First-principles data

V_Ga near the Al2O3/In0.5Ga0.5As(001) interface with As termination, 5.4 Å into the In0.5Ga0.5As from interface 1, the upper As-terminated (001) face of In0.5Ga0.5As against Al2O3, site bonded to 4 As; r2SCAN meta-GGA (remark: one site in one model; one charge is only metastable; the same calculation in HSE06 missed its lab check); thermodynamic charge-state transition energy (-2/-3) from the valence band top of In0.5Ga0.5As: 0.35 eV